C4H6CuO6 in #14
functional: r²SCAN+rVV10
copper phonon band centre: 207 cm^-1
hydrogen phonon band centre: 1680 cm^-1
carbon phonon band centre: 896 cm^-1
oxygen phonon band centre: 515 cm^-1

Al3MnZn2S8 in #166
functional: r2SCAN
zinc phonon band centre: 148 cm^-1
manganese phonon band centre: 199 cm^-1
aluminum phonon band centre: 277 cm^-1
sulfur phonon band centre: 264 cm^-1

LT-PtTiGe
functional: r2SCAN
titanium phonon band centre: 257 cm^-1
platinum phonon band centre: 127 cm^-1
germanium phonon band centre: 186 cm^-1

Y4Al2O9 in P21/c
functional: r2SCAN
yttrium phonon band centre: 185 cm^-1
aluminum phonon band centre: 497 cm^-1
oxygen phonon band centre: 437 cm^-1